Task: estimate the RPBE result for the (20-21) As4Co6Sc surface (space group P-6m2).
Answer: hydrogen adsorption energy calculated with the RPBE functional -0.81 eV, oxygen adsorption energy calculated with the RPBE functional -1.03 eV and RPBE adsorption energy difference E_ads(H) − E_ads(O) 0.22 eV

Task: estimate the RPBE result for the (10-1) Nb2STe2 surface (space group P2_1/m).
Answer: hydrogen adsorption energy calculated with the RPBE functional 0.47 eV

Task: estimate the RPBE result for the (001) Pt7Sb2Y surface (space group I4/mmm).
Answer: hydrogen adsorption energy calculated with the RPBE functional -0.273 eV, adsorption energy of CO calculated with the RPBE functional -1.16 eV and H adsorption energy minus CO adsorption energy (RPBE) 0.89 eV

Task: estimate the RPBE result for the (103) surface of Ce2NiN3 (space group Immm) (slab: large).
Answer: hydrogen adsorption energy calculated with the RPBE functional -0.77 eV, sulfur adsorption energy calculated with the RPBE functional 0.44 eV and RPBE adsorption energy difference E_ads(H) − E_ads(S) -1.21 eV

Q: What does RPBE give for the (101) C2Ni3Ta6V3 surface (space group Imm2)?
A: The hydrogen adsorption energy calculated with the RPBE functional is -0.96 eV.

Q: What does RPBE give for the (112) Ga3NdZn surface (space group I-4m2) (slab: large)?
A: The hydrogen adsorption energy calculated with the RPBE functional is -0.034 eV, the adsorption energy of CO calculated with the RPBE functional is -0.52 eV and the H adsorption energy minus CO adsorption energy (RPBE) is 0.48 eV.

Q: What does RPBE give for the (110) Co2GeMn surface (space group Fm-3m) (slab: large)?
A: The hydrogen adsorption energy calculated with the RPBE functional is -0.75 eV, the nitrogen adsorption energy calculated with the RPBE functional is -0.73 eV and the RPBE adsorption energy difference E_ads(H) − E_ads(N) is -0.02 eV.

Task: estimate the RPBE result for the (0001) surface of BiSb2 (space group P-3m1).
Answer: hydrogen adsorption energy calculated with the RPBE functional 0.91 eV

Q: What does RPBE give for the (01-11) surface of SrGe2 (space group P-3m1)?
A: The hydrogen adsorption energy calculated with the RPBE functional is -0.11 eV.

Q: What does RPBE give for the (201) MgNi2Y2 surface (space group P4/mbm)?
A: The hydrogen adsorption energy calculated with the RPBE functional is -0.60 eV.

Q: What does RPBE give for the (011) Ni3RhSi4 surface (space group Pm)?
A: The hydrogen adsorption energy calculated with the RPBE functional is -0.536 eV, the adsorption energy of CO calculated with the RPBE functional is -0.72 eV and the H adsorption energy minus CO adsorption energy (RPBE) is 0.18 eV.

Q: What does RPBE give for the (010) surface of Ho6CoTe2 (space group Amm2)?
A: The hydrogen adsorption energy calculated with the RPBE functional is -0.85 eV.

Task: estimate the RPBE result for the (010) surface of TbSnGe (space group Cmcm).
Answer: hydrogen adsorption energy calculated with the RPBE functional -0.09 eV

Q: What does RPBE give for the (001) ordered NiSn0.75Si0.25 surface (space group P2_1/m)?
A: The hydrogen adsorption energy calculated with the RPBE functional is 0.03 eV, the adsorption energy of OH calculated with the RPBE functional is 0.15 eV and the H adsorption energy minus OH adsorption energy (RPBE) is -0.12 eV.

Task: estimate the RPBE result for the (10-10) NSiTi2 surface (space group P6_3/mmc).
Answer: hydrogen adsorption energy calculated with the RPBE functional -0.11 eV, sulfur adsorption energy calculated with the RPBE functional -1.61 eV and RPBE adsorption energy difference E_ads(H) − E_ads(S) 1.51 eV

Task: estimate the RPBE result for the (010) Mn3Zn11 surface (space group Immm).
Answer: hydrogen adsorption energy calculated with the RPBE functional -0.09 eV, adsorption energy of OH calculated with the RPBE functional -0.51 eV and H adsorption energy minus OH adsorption energy (RPBE) 0.42 eV